We ran r²SCAN on r²SCAN+rVV10 geometries on a C atom (bonded to H and 2 C; C-C 1.39 Å; the lower in binding energy of 2 such) of gaseous benzenethiol (PhSH) (isolated molecule) and found that its ground-state Bader charge of C is 0.05 e and its q<sub>Bader</sub>(C) with the core hole (hole charge included) is -1.25 e.
We ran r²SCAN on r²SCAN+rVV10 geometries on a C atom (bonded to 3 H and N, and to Ru of the surface; one of 4 alike) of intact adsorbed Ta(NMe2)5 on bare RuAl(110) surface (coverage 1.00 per nm²) (remark: at best metastable, as a reacted form is lower) and found that its ground-state Bader charge of C is 0.25 e, its q<sub>Bader</sub>(C) with the core hole (hole charge included) is -0.80 e, its Bader electrons gained by the adsorbate upon core-hole creation (overestimates the charge transfer) is 0.62 and its max–min spread in initial-state C 1s chemical shifts among like atoms is 0.17 eV.